At the DFT (PBEsol) level, tetragonal Na2ZnSiTe4 in I-4 (at p = 2 GPa) shows a volume per atom of 28.7 Å^3/atom. At the MACE-MPA-0 (machine-learned potential) level, orthorhombic Co5CuTi6 in Cmmm ((100) in-plane biaxial strain of -2%) shows a volume per atom of 13.2 Å^3/atom. At the PET-MAD-S 1.6 (machine-learned potential) level, MgInSnSb in P4mm shows a volume per atom of 25.5 Å^3/atom. According to DFT-LDA, tetragonal KRb3Li4Te4 in I4mm ((001) in-plane biaxial strain of -1%) has a volume per atom of 28.9 Å^3/atom.